Simulation summary

According to VASP (PBE, rigid bands), CH3|Ge3|H with 5×10¹² holes per cm² has a Stark shift of the gap of -2 meV, a gate voltage of 0.612 V and a capacitance-equivalent thickness of 1.79 nm.